According to r²SCAN on HSE06 geometries, a defect pair of aluminum at the hafnium position and tantalum at the hafnium position (AlHf–TaHf) in monoclinic hafnia [P2_1/c] (charge -1, spin 1/2, about C1 symmetry, nucleus: Ta with 7 O at 2.02 to 2.23 Å, part of the defect and with the most spin) (remark: transition-metal guests' couplings missed their lab check; the orbital term is left out, and may be large; the isotropic part lacks core polarization; in a test radical the isotropic part was over 25% off the all-electron value) has a dipolar hyperfine coupling constant of ¹⁸¹Ta (T in A∥ = a_iso + 2T) of 65.7 MHz.